Calculated properties

Within SevenNet-l3i5 (machine-learned potential), Hf2 Mn1 Rh1 [P4/mmm] (-1.6% uniaxial strain parallel to [110]) is found to have a lowest zone-centre optic mode frequency (negative when imaginary) of 22.63 cm-1.
Within r2SCAN, Ga1 In1 Nb1 [Cmcm] is found to have a lowest zone-centre optic mode frequency (negative when imaginary) of 73.58 cm-1.
Cd1 S1 Se1 Zn1 [P63mc] was studied in PBEsol, where its lowest zone-centre optic mode frequency (negative when imaginary) equals 33.02 cm-1, its directionally averaged lattice thermal conductivity κ_L at 300 K equals 9.773 W m⁻¹ K⁻¹, its phonon thermal conductivity perpendicular to the c-axis at 300 K equals 10.48 W m⁻¹ K⁻¹, its κ_L along the c axis at 300 K equals 8.359 W m⁻¹ K⁻¹ and its isotopically pure lattice thermal conductivity κ_pure at 300 K, averaged over x, y and z equals 10.15 W m⁻¹ K⁻¹.
Within r2SCAN, Co2 Mg6 Ni3 Rh1 [Immm] is found to have a lowest zone-centre optic mode frequency (negative when imaginary) of 83.96 cm-1.
Within HSE06, Hf1 V4 [C2/m] (fixed HfNb4 cell) is found to have a lowest zone-centre optic mode frequency (negative when imaginary) of -101.7 cm-1.
Within PBEsol, Bi1 In2 Sb1 [I-42d] is found to have a lowest zone-centre optic mode frequency (negative when imaginary) of 25.85 cm-1.
Within PBEsol, Cu2 Fe1 Sn4 [I4/mmm] is found to have a lowest zone-centre optic mode frequency (negative when imaginary) of -60.15 cm-1.
Hg1 Se2 Sn1 [R3m] was studied in PET-MAD-S 1.6 (machine-learned potential), where its lowest zone-centre optic mode frequency (negative when imaginary) equals 36.80 cm-1.
Within MACE-MPA-0 (machine-learned potential), O1 Sb2 Yb4 [I4/mmm] (fixed Eu4Sb2O cell) is found to have a lowest zone-centre optic mode frequency (negative when imaginary) of 45.69 cm-1.
Within LDA, divanadium carbide (V2C) [R-3m] is found to have a lowest zone-centre optic mode frequency (negative when imaginary) of 257.0 cm-1.
tungsten oxytribromide (WOBr3) [C2/m] (-2% uniaxial strain parallel to [100]) was studied in r²SCAN+rVV10, where its lowest zone-centre optic mode frequency (negative when imaginary) equals 36.68 cm-1.
Within r2SCAN, Li7 O6 Ta1 [R3] (under biaxial strain of +2.4% in the (0001) plane) is found to have a lowest zone-centre optic mode frequency (negative when imaginary) of 169.4 cm-1, an average electronic part of the relative permittivity of 3.224, a long-wavelength index of refraction (isotropic average) of 1.796 and a birefringence (n_e − n_o) of 0.017.
Within SevenNet-l3i5 (machine-learned potential), Al2 Ba1 In1 Pd1 [I4mm] is found to have a lowest zone-centre optic mode frequency (negative when imaginary) of 44.91 cm-1.
Si3Se4 [Pbam] (-1.6% uniaxial strain along [010]) was studied in PBEsol, where its lowest zone-centre optic mode frequency (negative when imaginary) equals 47.85 cm-1.
SrSi2-type barium disilicide (under biaxial strain of +1.2% in the (001) plane) was studied in SOGGA, where its lowest zone-centre optic mode frequency (negative when imaginary) equals 54.67 cm-1.
Within HSE06, LaAgO [P4/nmm] is found to have a lowest zone-centre optic mode frequency (negative when imaginary) of 43.69 cm-1.